Simulation summary

- non-crystalline ZnSnO3, one H2 molecule: PBE0-D3(BJ) on r2SCAN+rVV10 geometries (remark: not checked against measurements; a learned potential made the glass; for the intact gas, which may also react with the glass; in some cells one of the path's saddles is unconfirmed, so the barrier may be too low, or a lower path may be missing, or the gas reacts beyond the saddle, or the energy may include a settling of the glass, or a lower site may be missing) migration barrier from the lowest-energy site to the highest saddle point on the most favorable path through the glass, median across 3 simulation cells 1.45 eV
- SiO2(101) (α-cristobalite, 4.9 single silanols/nm²), band of the torsion of OH bonded to Si (one mode per cell) at the reacting site before the step O-MoCl4* + SiH4 → O-MoHCl3* + SiH3Cl (earlier: MoCl5 binds at O-H and loses Cl as HCl), simulation cell of 1.6 nm²: r2SCAN+rVV10 (remark: such values missed their lab check in r2SCAN+rVV10) harmonic frequency 519 cm⁻¹, ν̃_harm with H replaced by ²H 381 cm⁻¹